Simulation summary

isolated Br⁰–Y⁰ atom pair, lowest potential curve found, separated-atom asymptote set to zero by scalar-relativistic CCSD(T) (remark: not checked against measurements) => V(r = 1.5 Å) 25.08 eV, V(r = 1.6 Å) 15.67 eV, V(r = 1.8 Å) 4.386 eV, V(r = 2 Å) -1.134 eV, V(r = 2.2 Å) -3.652 eV
polar orthorhombic (Pca21) Hf0.5Zr0.5O2 with Mg on 3.12% of the cation sites and compensating vacancies on 1.56% of the O sites, (111) film at +1% biaxial strain, one quasi-random Zr16Hf15MgO63 cell by HSE06 on r2SCAN+rVV10 geometries (remark: not checked against measurements) => calculated energy band gap (counting any defect levels) 5.24 eV
amorphous SiO2 surface bearing 4.1 OH groups per nm², reaction [C7H17NO2Si]H* + MoCl5 → [C7H17NO2Si]MoCl4* + HCl at a full inhibitor layer of (3-aminopropyl)triethoxysilane (bound by APTES + H* → SiC7H18NO2* + C2H6O; 1.4 per nm²), cell footprint 1.45 nm² by r2SCAN+rVV10 (remark: an unconfirmed saddle; one patch of a glass that a learned potential made; the slab has a lower form) => partial charge of the reacting N atom at the transition state from Bader analysis -1.18 e, partial charge of the reacting H atom at the transition state from Bader analysis 0.39 e, partial charge of the reacting Mo atom at the transition state from Bader analysis 2.13 e, partial charge of the reacting Cl atom at the transition state from Bader analysis -0.44 e
cubic diamond (carbon), oxygen–vacancy defect pair (O_{C}–V_{C}), charge -2, spin 1, about Cs symmetry, nucleus: C with 4 C at 1.54 to 1.55 Å, 2.43 Å from the atom with the most spin, mean of 2 alike by PBEsol on HSE06 geometries => ¹³C isotropic hyperfine parameter a_iso 14.8 MHz, dipolar part of the ¹³C hyperfine interaction, (A∥ − A_iso)/2 1.80 MHz, site spin magnetisation (Voronoi-cell integration) 0.029 electrons
H-covered Al0.25Ga0.75N(000-1), reaction Mg(C5H5)2(g) + H* → MgC5H5* + C5H6(g) (exchange with a surface group; the molecule's C atom bonds to the surface group's H atom, and the rest of the molecule stays on the surface) at a surface N atom, H on three top atoms in four, 1.04 nm² cell by r2SCAN+rVV10 (remark: not checked against measurements; crowded by its periodic images; one random arrangement of the alloy) => activation energy from an intermediate 1.44 eV, apparent activation energy (TS relative to the separated reactants) 0.43 eV, reverse barrier relative to an intermediate state 0.61 eV
Zr2Si (I4/mcm), interstitial Zr by DFT (PBEsol) (remark: the same calculation in r2SCAN missed its lab check on diffusion in compounds) => migration energy along the c axis 0.54 eV, E_a of diffusion along [001], formation energy included, stoichiometric material at 300 °C 6.40 eV
P2O5-SiO2 glass with an atomic ratio Si:P of 8:1 (model composition Si32P4O74), one H2 molecule, saddle point at the diffusion bottleneck in one simulation cell, ring of 7 Si + 1 P + 8 O, center 2.16 Å from the nearest unperturbed host atom, closest contact d(H–O) = 2.18 Å by r2SCAN+rVV10 (remark: the glass is a bond-switching model) => rigid-host harmonic ω_max of the guest 4410 cm⁻¹, 2nd highest harmonic frequency of the guest (host atoms fixed) 700 cm⁻¹, 3rd highest guest harmonic frequency in the frozen-host approximation 550 cm⁻¹, 4th largest harmonic wavenumber of the guest species with the host immobilized 360 cm⁻¹, 5th largest harmonic wavenumber of the guest species with the host immobilized 330 cm⁻¹
SiO2 on 3C-SiC(001), Si atom (bonded to 4 O at 1.61 to 1.64 Å; 4.0 Å into the amorphous SiO2 from the interface) in a stack by PBEsol ΔSCF on HSE06 geometries (remark: atoms' shifts narrowly missed their lab check; one small model of the interface; the frozen core made Si's shifts 12% too large in test molecules; includes this model's interface dipole) => core-level Si 2p binding-energy shift (relative to the mean line inside the 3C-SiC) 2.61 eV, initial-state part of the Si 2p shift (relative to the mean line inside the 3C-SiC) 1.00 eV, final-state (screening) part of the Si 2p shift (relative to the mean line inside the 3C-SiC) 1.61 eV
low-density non-crystalline InGaZnO4 (mass density 5.53 g/cm³), In atom (neighbours O at 2.10, 2.11, 2.12, 2.14 and 2.23 Å; nearest metal Ga at 2.94 Å; 2.54 Å from the defect) at an O vacancy (charge +1; the missing O was bonded to 2 In, 1 Ga and 1 Zn; nearest metals Ga at 1.7 Å, Zn at 2.0 Å, In at 2.5 Å, In at 2.9 Å and Ga at 3.2 Å) by r2SCAN meta-GGA (remark: not checked against measurements; a learned potential made the glass; this method's Ga and In couplings were 30 to 70% too small in two measured radicals; the isotropic part lacks core polarization; this form is never the stable one in HSE06) => isotropic hyperfine parameter a for In-115 104 MHz, ¹¹⁵In hyperfine interaction along the principal axis of weakest coupling 95.0 MHz, principal hyperfine parameter A_ii of ¹¹⁵In (second largest in magnitude) 96.0 MHz, principal value of A(¹¹⁵In) with the largest magnitude 120 MHz
amorphous gallium zinc oxide with an atomic Ga:Zn ratio of 1:5, O atom (bonded to 1 Ga and 3 Zn at 1.88 to 2.11 Å), defect-free, melt-quenched sample 1 by r2SCAN meta-GGA (remark: such values missed their lab check; a learned potential made the glass; the sign means little, as η is near 1) => ¹⁷O C_Q -2.87 MHz, electric field gradient asymmetry parameter 0.91
aluminium antimonide (F-43m), Shockley partial with its Burgers vector at 90° to the dislocation line, Burgers vector 1/6⟨112⟩, line along ⟨110⟩, glide plane (111), core structure: glide set, with the single-period reconstruction, dipole array with cores 21 Å apart by dielectric-dependent r2SCAN hybrid on r2SCAN geometries (remark: the same calculation in HSE06 missed its lab check; the cell has little or no gap, so it may not be converged; an electronic state is unsure) => highest occupied electronic state of the two cores, referenced to the bulk valence band edge (bulk E_g = 1.92 eV) 0.34 eV, lowest unoccupied level relative to the bulk VBM (over both cores, bulk band gap 1.92 eV) 0.55 eV
polar Pca2₁ phase of HfO2 with 50 cat.% Zr, fully relaxed, one Hf16Zr16O64 SQS, uniform shift-across (SA) switching path through Pbcm, O passing through the cation planes by r2SCAN meta-GGA (remark: not checked against measurements) => activation barrier for ferroelectric switching 161.5 meV per formula unit, E_reversed − E_initial (dopants fixed in place) 0.0 meV per formula unit, P_s = ΔP/2 along the c axis 68.5 μC/cm2